DFT results

Within transition-state theory on r²SCAN+rVV10, the reaction Si-F + HBr → Si-Br + HF of one molecule with one Si-F bond in fluorosilicate glass (SiOF) with 7% F (modelled as Si36F8O68) (at one 1.57 Å bond picked as typical, with the attacked Si bonded to 1 F and 3 O, and the leaving F to 1 Si) (remark: not checked against measurements; the glass is a bond-switching model; no tunnelling or back reaction) is found to have a lg A at 25 °C (prefactor A in s⁻¹, incl. ZPVE contribution) of 12.4, a log₁₀ of the elementary-step rate constant in s⁻¹ once the molecule has reached the bond, at 400 °C of -3.5, a log10(r/s⁻¹) for the per-bond rate r at 400 °C and an equilibrium gas pressure of 1 bar of -7.0, a lg A at 400 °C (prefactor A in s⁻¹, incl. ZPVE contribution) of 11.8, a log₁₀ of the elementary-step rate constant in s⁻¹ once the molecule has reached the bond, at 900 °C of 2.9 and a log10(r/s⁻¹) for the per-bond rate r at 900 °C and an equilibrium gas pressure of 1 bar of -1.7.